Computed values

According to PBE0-D3(BJ)//ωB97X-D3(BJ), gaseous GeFI (name: fluoroiodogermylene) (remark: not checked against measurements; probably a little low, as the bonds to iodine come out too short) has a vertical electron affinity of 1.21 eV and a vertical detachment energy of the anion of 1.58 eV.